Simulation summary

DFT-r2SCAN run on La2Co2O3Se2 [I4/mmm] finished: K_0 = 90 GPa
DFT-r2SCAN run on Gd2GeO5 [C2/c, #15] finished: ⟨V_Bader⟩(Gd) = 15.0 Å3, ⟨V_Bader⟩(Ge) = 8.0 Å3, ⟨V_Bader⟩(O) = 15.8 Å3